DFT results

Calculations on the (110) face of GaAgGeSe4 (space group I-4, #82) (a half-occupied layer of Se termination above Ge, from the bulk band edges) with HSE yield an ionisation energy of 6.3 eV.
Calculations on the (001) face of NbTaO5 (space group P2_1/c, #14) (2 O termination above Nb, from the bulk band edges) with HSE yield an ionisation energy of 9.6 eV.
Calculations on the (10-1) face of Sc2Se3 (space group C2/c, #15) (Sc2Se3 termination above Sc2Se3, from the bulk band edges) with HSE yield an ionisation energy of 5.7 eV.
Calculations on the (001) face of Te2O3F2 (space group P-1, #2) (F termination above OF, from the bulk band edges) with HSE yield an ionisation energy of 8.0 eV.
With r²SCAN, we obtain for the (100) surface of BaSrTi2O6 (space group P4/mmm) (ending in Ti2O4 over BaSrO2, from the bulk band edges) an ionisation energy of 6.8 eV.
With r²SCAN, we obtain for the (101) face of CuLaBaS3 (space group Pnma, #62) (Cu termination above S and S, from the bulk band edges) an ionisation energy of 4.5 eV.
With HSE, we obtain for the (100) face of Ca3AsBr3 (space group Pm-3m, #221) (CaBr2 termination above Ca2AsBr, from the bulk band edges) an ionisation energy of 4.5 eV.
With r²SCAN, we obtain for the (10-14) surface of BaAl2O(BO3)2 (space group R32) (ending in AlO over O, from the bulk band edges) an ionisation energy of 6.5 eV.